First-principles data

| crystal | space group | functional | remark | Li2InAlSe4–Li2InAlS4 mixing energy (I-42m endmembers as reference) [meV per atom] |
|---|---|---|---|---|
| Li2InAlSeS3 | Cm | PBEsol+D3(BJ) | doubtful: it includes the strain energy of another functional's geometry | 1.867 |